Computed values

r2SCAN gives ScNiAl2 (space group Cmcm) a magnetic moment of 0.00 μB/atom.
r2SCAN+rVV10 predicts that Ag3SbSe4 (space group #121) has a magnetic moment of 0.00 μB/atom.
r2SCAN gives Ni7Co5 (space group #65) a magnetic moment of 1.19 μB/atom.
r2SCAN predicts that Mo7B3 (space group #186) has a magnetic moment of 0.00 μB/atom.
HSE06+D3 gives ZnAg2GeTe4 (space group #82) a magnetic moment of 0.00 μB/atom.
HSE06 gives Ca3SrSiN4 (space group #88) a magnetic moment of 0.00 μB/atom.
HSE06 gives AuY5Te4 (space group #87) a magnetic moment of 0.00 μB/atom.
r2SCAN gives ScLi3As2 (space group #164) a magnetic moment of 0.00 μB/atom.
r2SCAN+rVV10 predicts that Ho2O2S (space group P-3m1) (remark: 4f moments left out) has a magnetic moment of 0.00 μB/atom.
r2SCAN gives Sn2Ag3Si3P6 (space group #217) a magnetic moment of 0.00 μB/atom.
r2SCAN predicts that SrNi3Ga2 (space group Cmmm) has a magnetic moment of 0.00 μB/atom.
r2SCAN+rVV10 gives HfTlTe2 (space group #164) a magnetic moment of 0.00 μB/atom.
r2SCAN gives Cu9BaGe4 (space group #140) a magnetic moment of 0.00 μB/atom.
r2SCAN+rVV10 predicts that KLiCdTe2 (space group I-4m2) has a magnetic moment of 0.00 μB/atom.
HSE06 gives AlSe4Cl4 (space group #29) a magnetic moment of 0.00 μB/atom.
rev-vdW-DF2 predicts that SnCdCa (space group #189) has a magnetic moment of 0.00 μB/atom.